Simulation summary

formula	case	theory	remark	E_a,app (from the gas-phase reactant) [eV]
HCOOH* → HCOO* + H* on acac-precovered Mo(110) (2.3 acac/nm²)	1.75 nm² cell, acac: acetylacetonate	RPBE//rev-vdW-DF2	the layer has a lower arrangement that the search missed; any barrier to entering the layer is left out	0.61
HCOOH(ads) → HCOO(ads) + H(ads) on Ru(0001) with 1.3 nm⁻² of preadsorbed 1,5-cyclooctadiene	1.59 nm² cell, cod: 1,5-cyclooctadiene	RPBE//rev-vdW-DF2	any barrier to entering the layer is left out	0.22